HfAl2O5 (amorphous), reaction Hf-O + H2 → Hf-H + H-O of one molecule with one Hf-O bond, at one 1.93 Å bond picked for a low transition state, with the attacked Hf bonded to 7 O, and the leaving O to 2 Hf at an angle of 150° to the bond | rev-vdW-DF2 on r²SCAN+rVV10 geometries (remark: barely checked against measurements; a learned potential made the glass; probably about 0.2 eV too low, to judge by coupled cluster on molecules; the search is unsure in glasses with a metal; the attacked bond doesn't fully break) | barrier height ΔE‡ relative to the infinitely separated molecule and glass: 1.48 eV | activation barrier ΔE‡ referenced to the molecule's most stable precursor state at the bond: 0.86 eV
Mn in place of Ni at the NiAl(110) / 3C-SiC(111) (Si-terminated) coincidence interface, one solute atom per 1.16 nm², matched at 10:14 surface cells, rotated by 10.9°, SiC strained by 1.4% and -0.6% | r2SCAN (remark: this method missed its lab check; an idealized interface, with no sites tried inside the SiC; may not be fully relaxed) | Rice-Wang change in cleavage work per impurity atom (negative when embrittling), impurity left on the NiAl side of the cleaved interface: 0.41 eV | ΔW_sep (solute on the NiAl fracture surface): 0.06 J m-2
cubic AsGa, oxygen replacing arsenic, charge +1, C3v symmetry, local vibrational mode: the 2nd highest of 2 | PBEsol at r²SCAN's lattice (remark: may lie within the host's longitudinal optical band) | vibrational wavenumber in the harmonic approximation using a cell with 64 sites and a single k point: 276 1/cm
hydroxyl-terminated hexagonal La2O3(0001) with a surface OH density of 10.0 nm⁻², Cl atom (in AlClHO; bonded to Al; accepting an H bond from O) of the adsorbed product of the step O-AlCl2* + H2O → O-AlCl(OH)* + HCl (earlier: AlCl3 monomer binds at O-H and loses Cl as HCl), coverage 0.83 per nm² | PBEsol ΔSCF on r²SCAN+rVV10 geometries (remark: not checked against measurements; one of several forms of this termination; the surface is metastable, as it has a lower form; the product may have lower forms; a little less sure, as it converged slowly) | Cl 2p3/2 binding energy shift relative to Cl bonded to Al in gas-phase AlCl3: -3.45 eV
oxygen vacancy in amorphous In–Zn–O (In:Zn = 5:1), Fermi level at the conduction band minimum, against ½O2 | HISS (remark: a learned potential made the glass; not checked against measurements) | standard deviation across samples of the minimum formation energy plus long-range diffusion barrier, charge +2: 0.23 eV
AlCl3 adsorbed on Al-terminated D023-ZrAl3(110) | RPBE//rev-vdW-DF2 (remark: the same calculation in rev-vdW-DF2 missed its lab check) | surface binding energy of the adsorbate, E_b (negative if bound): -1.38 eV | formation energy (reference species: Al(s), HCl(g), H2(g)): -4.27 eV
ordered Hf0.5Zr0.5O2 (Pc), magnesium replacing hafnium paired with tantalum replacing hafnium, polar orthorhombic phase, Hf and Zr in alternate (001) planes, charge -2, spin 1/2, about C1 symmetry, nucleus: Zr with 7 O at 2.04 to 2.27 Å, 3.41 Å from the atom with the most spin | HSE06 (remark: hardly checked against measurements for such a metal; the isotropic part is numerically unsure by about 3 MHz; the isotropic part lacks core polarization) | isotropic hyperfine parameter a for zirconium-91: -9.00 MHz
hydroxylated monoclinic HfO2(-111) with terminal and bridging OH densities of 2.3 and 2.3 nm⁻² respectively, band of the twist of CH2 bonded to two C (mixed with the twist of CH2 bonded to C and Si; one mode per cell) at the reacting site after the step O-H* + Si(nPr)Cl3 → O-Si(nPr)Cl2* + HCl, 1.3 nm² cell | rev-vdW-DF2 (remark: such values missed their lab check in r2SCAN+rVV10; the product may have lower forms) | harm. freq.: 1282 1/cm